First-principles data

Heusler Ni2TiIn, (111) facet, outermost layer half a plane of Ni, subsurface In | DFT (r2SCAN) | work function φ: 4.02 eV